Computed values

| formula | symmetry | system | method | calculated smallest direct gap [eV] | experimental value |
|---|---|---|---|---|---|
| LiSbO2 | C2/c | - | r²SCAN+D4 | 2.604 | - |
| ε-In2S3 | - | applied [0001]–[1-100] shear of +3% | r2SCAN | 1.241 | unstrained In2S3 (β, tetragonal, spinel type, I41/amd): smallest direct gap = 2.03 eV |
| Cd3Zn4Te7 | R3m | - | DD-r²SCANH | 1.810 | - |
| BaSrHf3Se8 | Cm | keeping the BaSrHf3S8 lattice | HSE06 | 1.841 | - |